Calculated properties

When the (100) facet of AgInS2 (Pmn21) (film thickness 8.2 Å) is calculated with r2SCAN+D4, the ionization energy is 6.01 eV.
When the (11-20) facet of Sc2PBi (P63/mmc) (film thickness 5.7 Å) is calculated with DFT-HSE06, the ionization energy is 4.41 eV.
We ran DFT-HSE06 on the (11-20) facet of HgSbAs (R3m) (film thickness 7.8 Å) and found that its ionization energy is 5.09 eV.
We ran HSE06+D3 on a sheet of In3Ga3S2Te4 (Cm) (1L) and found that its ionization energy is 5.79 eV.
When the (110) facet of half-Heusler GdPdBi (film thickness 4.7 Å) is calculated with DFT-HSE06, the ionization energy is 3.44 eV.
When a sheet of InNbO3 (R-3) (2-layer slab) is calculated with r2SCAN+rVV10, the ionization energy is 4.39 eV.
When the (010) surface of BeHg4Te5 (Cm) (6.7 Å film) is calculated with DFT-HSE06, the ionization energy is 5.41 eV.
We ran DFT-r2SCAN on the (110) facet of YScN2 (I41/amd) (film thickness 16.6 Å) and found that its ionization energy is 3.16 eV.
When the (10-10) facet of Al3As2Sb (P63mc) (film thickness 10.7 Å) is calculated with DFT-HSE06, the ionization energy is 5.16 eV.
When Se-site Te (TeSe) (site 1 of 2) in a sheet of ZrSe2I2 (site fraction 1/12) is calculated with DFT-HSE06 (remark: doubtful), the ionization energy is 6.33 eV.
We ran HSE06+D3 on a sheet of BSe (P-3m1) (3-layer slab) and found that its ionization energy is 5.74 eV.
When the (010) facet of Ba2CaAg2S4 (C2/m) (film thickness 4.0 Å) is calculated with vdW-DF-C09, the ionization energy is 3.62 eV.